DFT results

Compound & Method & Remark & Energy difference between the ground state and the next level [meV] \\
\hline
GaAs with 2×10¹³ cm⁻³ Ge at +0.52% strain & VASP (PBEsol) & the next with an even envelope & 16.5 \\